Formula	Symmetry	Functional	ε1 at 633 nm	Im(ε) at 633 nm
Th8In	No. 139	DFT-r2SCAN	-26	31